Calculated properties

At the r2SCAN+U level, the Ni4SrO8 (01-18) surface (space group R-3m) shows a specific surface energy of 0.88 J/m2.
At the r2SCAN level, the WKO3 (210) surface (space group Pm-3m) shows a specific surface energy of 1.34 J/m2.
At the r2SCAN+rVV10 level, the MgCu2SiTe3S (110) surface (space group Cm) shows a specific surface energy of 0.53 J/m2.
According to r2SCAN+rVV10, the (10-10) surface of ZnSnN2 (space group P31m) has a specific surface energy of 1.44 J/m2.
According to r2SCAN, the Zr4BN2 (001) surface (space group Cmcm) has a specific surface energy of 2.07 J/m2.
According to r2SCAN, the Pt2Sm5Sb (001) surface (space group I4/mcm) has a specific surface energy of 0.76 J/m2.
According to r2SCAN+rVV10, the GaTl3Te4 (110) surface (space group I-42m) has a specific surface energy of 0.32 J/m2.
According to r2SCAN, the TaLi6Sb17O48 (010) surface (space group C2/m) has a specific surface energy of 1.57 J/m2.
According to r2SCAN, the (111) surface of VMo (space group Pm-3m) has a specific surface energy of 3.20 J/m2.
According to r2SCAN, the (210) surface of Ba2IrO6 (space group Fm-3m) has a specific surface energy of 0.45 J/m2.
At the r2SCAN level, the PbNi (111) surface (space group P4/nmm) (non-spin-polarized) shows a specific surface energy of 0.24 J/m2.
At the r2SCAN+rVV10 level, the (100) surface of Nb3WC4 (space group Pm-3m) shows a specific surface energy of 1.80 J/m2.
According to r2SCAN, the (111) surface of SrRhO3 (space group Pnma) has a specific surface energy of 1.34 J/m2.
According to r2SCAN, the Ga6Y17GdO36 (31-1) surface (space group Cm) (remark: may be polar) has a specific surface energy of 1.18 J/m2.
At the r2SCAN+rVV10 level, the SnMg7Ag2Te10 (011) surface (space group P2) shows a specific surface energy of 0.47 J/m2.
At the r2SCAN level, the Ni6NbSi (111) surface (space group Pm-3m) (non-spin-polarized) shows a specific surface energy of 2.02 J/m2.